Computed values

Q: What does r2SCAN give for AlTlFr₂F₆ (Fm3̄m)?
A: The unit-cell edge length a is 9.134 Å.

Q: What does r2SCAN give for a K_Ca center in TaCaBa₂O₆ (C2/m) (1 out of 4)?
A: The ΔE_sub is 6.5 eV.

Task: estimate the PBEsol result for a Zr_Hf center in Ti₃Nb₂Hf₂C₇ (R3̄m) (25% Zr doping).
Answer: density of states within about 0.4 eV of the Fermi energy 0.227 states/eV per atom

Q: What does OFR2 give for Ga₂TeSe₂ (P1) (remark: doubtful: it includes the strain energy of another functional's geometry)?
A: The E_f is -0.5 eV/atom.

Task: estimate the r2SCAN+D3(BJ) result for a V_Ta⁰ center (site 2 of 2) in ordered Zr₁.₅Ti₁.₅TaSi₄ (Pm) (32-atom supercell, referenced to the pure elements).
Answer: ΔEf 2.5 eV

Q: What does HSEsol give for Mn2CoAl (F-43m) (remark: doubtful: the moment doesn't fit the electron count, so bands are partly filled on this k-mesh)?
A: The calculated occupied-unoccupied gap is 0.000 eV and the maximum spin magnetic moment on a single atom is 3.730 Bohr magnetons.

Q: What does PBEsol give for a (010)-oriented Ni₂TaTiSi₂ surface (Amm2) (film thickness 7.9 Å)?
A: The calculated energy band gap is 0.0 eV.

Task: estimate the optPBE-vdW result for In3PAs2 (Pm).
Answer: cell volume per atom 29 A^3/atom

Task: estimate the HSE06 result for a Bᵢ⁰ center in Ni₂RuSc₅ (I4/mcm) (32-atom supercell, referenced to the pure elements) (remark: doubtful: it includes the strain energy of another functional's geometry).
Answer: ΔEf 0.0 eV

Task: estimate the r2SCAN+SOC result for the (010) surface of Ba2GaSnAs (P21/m) (9.2 Å film) (remark: doubtful: it includes the strain energy of another functional's geometry).
Answer: surface energy per unit area 0.7 J/m^2

Task: estimate the PBEsol result for a Ga_Ni center in Co₂NiS₄ (I4₁/amd) (1 out of 4).
Answer: ΔE_sub 0.2 eV

Q: What does HSE06 give for a Bi_Sn center (next to 2 Ag, 6 Cu and 4 Ni) in Sn₃Cu₄AgNi₄ (Cm) (1 out of 9)?
A: The ΔE_sub is 0.9 eV.

Q: What does r2SCAN give for the (001) surface of CaMg4Au2 (P42/mnm) (8.9 Å film)?
A: The density of states within about 0.2 eV of the Fermi energy is 0.301 states/eV per atom.

Q: What does optB88-vdW give for PtSnNb2S8 (Pm)?
A: The density of states within about 0.4 eV of the Fermi energy is 0.342 states/eV per atom.

Task: estimate the PBEsol result for a (100)-oriented SnNiSc surface (Pnma) (film thickness 9.9 Å) (remark: doubtful: this method may have relaxed the cell to another structure than the given one).
Answer: workfunction 4.3 eV

Q: What does PET-OMat-S (machine-learned potential) give for In₄AuAg₃Nb₄ (Imm2)?
A: The cell volume per atom is 19 A^3/atom.